{"formula": "VMoWS₆", "sg": "Cm", "case": "two-dimensional crystal, 2 layers", "xc": "r2SCAN+D3(BJ)", "work function φ [eV]": 5.93}
{"formula": "MoTaSe₄", "case": "neutral Se-site vacancy (VSe) (next to 2 Mo and 1 Ta) in a sheet, 36-atom cell", "xc": "DFT (PBE)", "work function φ [eV]": 5.18}
{"formula": "NiIrSi₂", "sg": "Pmn2₁", "case": "(100) facet, 3.5 Å film", "xc": "DFT (r2SCAN)", "work function φ [eV]": 4.63}
{"formula": "rock-salt tantalum carbide", "sg": "Fm3̄m", "case": "(110) facet, 4.7 Å film", "measured": "TaC (Fm-3m): work function = 3.8 eV", "xc": "DFT (PBEsol)", "work function φ [eV]": 4.27}
{"formula": "WNb", "sg": "Cmmm", "case": "(010) facet, 4.5 Å film", "xc": "DFT (r2SCAN)", "work function φ [eV]": 4.62}
{"formula": "epsilon-tricopper antimonide", "case": "(100) facet, 8.6 Å film", "xc": "DFT (r2SCAN)", "work function φ [eV]": 4.45}
{"formula": "ordered NiP₀.₅As₀.₅", "sg": "P6̄m2", "case": "(112̄0) facet, 3.5 Å film", "xc": "rVV10", "work function φ [eV]": 4.83}
{"formula": "Cu₂AgNi", "sg": "I4̄m2", "case": "(100) facet, 5.5 Å film", "xc": "DFT (LDA)", "remark": "doubtful", "work function φ [eV]": 5.02}
{"formula": "MoS2", "case": "P substituting for S in a sheet, 1 in 24", "xc": "DFT (PBEsol)", "remark": "doubtful", "work function φ [eV]": 5.95}
{"formula": "Cu₂Ni", "sg": "I4/mmm", "case": "(001) facet, 10.6 Å film", "xc": "DFT (PBEsol)", "work function φ [eV]": 4.77}
{"formula": "ZrN (zirconium nitride)", "sg": "P6₃/mmc", "case": "(101̄0) facet, 11.0 Å film", "measured": "ZrN (Fm-3m): work function = 3.9 eV", "xc": "DFT (PBEsol)", "work function φ [eV]": 4.01}
{"formula": "NbPSe", "sg": "Immm", "case": "(001) facet, 12.4 Å film", "xc": "DFT (PBEsol)", "work function φ [eV]": 4.94}
{"formula": "Sc₂YN₃", "sg": "I4/mmm", "case": "(110) facet, 9.3 Å film", "xc": "DFT (PBEsol)", "work function φ [eV]": 3.26}
{"formula": "ordered FeS₀.₅Te₀.₅", "sg": "P2₁/m", "case": "two-dimensional crystal, 1 layer", "xc": "WC", "remark": "doubtful", "work function φ [eV]": 4.49}
{"formula": "ZnCoAsBr", "sg": "R3m", "case": "(112̄0) facet, 3.5 Å film", "xc": "DFT (LDA)", "work function φ [eV]": 4.70}
{"formula": "4H-Ag", "sg": "P63/mmc", "case": "(0001) surface, 7.1 Å film", "measured": "Ag (Fm-3m): work function = 4.52 eV", "xc": "DFT (r2SCAN)", "work function φ [eV]": 4.42}
{"formula": "MnTe2", "sg": "Fd-3m", "case": "(001) surface, 5.5 Å film", "xc": "DFT (PBE)", "work function φ [eV]": 4.93}
{"formula": "CuAl2-type RhZr₂", "case": "(101) facet, 6.3 Å film", "xc": "DFT (PBEsol)", "work function φ [eV]": 3.93}
{"formula": "NiS (nickel(II) sulfide)", "case": "slab model of the (001) surface, about 14 Å thick", "xc": "DFT (r2SCAN)", "work function φ [eV]": 5.32}
{"formula": "ordered CoGe₀.₅Si₀.₅", "sg": "P2₁", "case": "(100) facet, 9.1 Å film", "xc": "DFT (PBE)", "work function φ [eV]": 4.50}
{"formula": "InAs (indium arsenide)", "case": "slab model of the (110) surface, about 11 Å thick, with N for the outermost As", "xc": "DFT (LDA)", "work function φ [eV]": 4.85}
{"formula": "fluorite-type PtGa2", "sg": "Fm-3m", "case": "(110) surface, 8.4 Å film", "xc": "DFT (PBEsol)", "work function φ [eV]": 4.60}
{"formula": "CuTe (copper monotelluride)", "case": "Se substitutional on Te (SeTe) in a sheet, 1 in 16", "xc": "DFT (r2SCAN)", "remark": "doubtful", "work function φ [eV]": 4.78}
{"formula": "CoNiO₂", "sg": "R3̄m", "case": "(112̄0) facet, 7.0 Å film", "xc": "DFT (PBE)", "work function φ [eV]": 4.34}